1. bare W(110), surface W atom (bonded to H and 10 W, and to I of the adsorbate; 0.1 Å above the adsorbate-free surface's top heavy atom) beside reacted HI (split into I (on W) and H (on W)), coverage 0.88 per nm²: r2SCAN ΔSCF on r2SCAN+rVV10 geometries (remark: its lab check passed, but had no case like this; other products may be lower) W 4f7/2 BE (vs. E_F, one-point calibration to experiment) 31.35 eV, W 4f7/2 BE shift from the substrate signal -0.04 eV, W 4f7/2 core-level shift excluding final-state screening, relative to the same line of the substrate 0.14 eV, final-state term of ΔE_B(W 4f7/2) relative to the substrate peak -0.18 eV